Simulation summary

* Ru2Ni3AlSi4 (space group Cmmm): revTPSS average DOS within approximately ±0.4 eV of the Fermi level 0.322 states/eV per atom
* WNi<sub>12</sub>Zn<sub>3</sub> (space group P4/mmm), Ni-site Co (CoNi) (site 4 of 5), 8.33% Co: HSEsol average DOS within approximately ±0.4 eV of the Fermi level 0.285 states/eV per atom, degree of spin polarisation around E<sub>F</sub> -37.30 %, net magnetic moment of the simulation cell (spin only) 4.43 Bohr magnetons, largest local spin magnetic moment μ<sub>spin</sub> 1.898 Bohr magnetons
* Hf<sub>3</sub>Ru<sub>4</sub>Ge (space group Pmmm): hybrid DFT (HSE06) average DOS within approximately ±0.4 eV of the Fermi level 0.102 states/eV per atom
* CaPtAl (space group Pnma): hybrid DFT (HSE06) average DOS within approximately ±0.4 eV of the Fermi level 0.409 states/eV per atom